Calculated properties

We ran HISS on substitutional N on an O site near the amorphous Al₂O₃/amorphous InGa₃Zn₂O₈ interface (2.5 Å into the amorphous InGa3Zn2O8 from interface 1) (remark: one site in one model; a metastable level in HSE06; the same calculation in HSE06 missed its lab check) and found that its 0/-1 CTL referenced to the VBM of amorphous InGa₃Zn₂O₈ is 2.29 eV.
When substitutional Zn on an Hf site near the amorphous HfO₂/amorphous InGa₃Zn₂O₈ interface (2.5 Å into the amorphous HfO2 from interface 2, at a site bonded to 6 O) is calculated with HSE06 hybrid DFT (remark: one site in one model; includes a wider rearrangement of the stack; involves a charge at which the stack's own anions bond to each other; not converged with the cell's size; this method missed its lab check), the +2/0 CTL referenced to the VBM of amorphous InGa₃Zn₂O₈ is 1.26 eV, the separation between the amorphous InGa₃Zn₂O₈ conduction-band edge and the +2/0 trap level, EC − Et is 1.60 eV, the +2/0 CTL referenced to the VBM of amorphous HfO₂ is 1.18 eV, the separation between the amorphous HfO₂ conduction-band edge and the +2/0 trap level, EC − Et is 4.37 eV, the 0/-2 CTL referenced to the VBM of amorphous InGa₃Zn₂O₈ is 1.76 eV and the separation between the amorphous InGa₃Zn₂O₈ conduction-band edge and the 0/-2 trap level, EC − Et is 1.10 eV.